Calculated properties

When BaAu4Bi4 (I4/m) is calculated with PBEsol+D3(BJ) (remark: doubtful), the density of states within about 0.2 eV of the Fermi level is 0.366 states/eV per atom.
We ran GGA-PBEsol on PtAuS2 (P2/m) and found that its density of states within about 0.2 eV of the Fermi level is 0.229 states/eV per atom.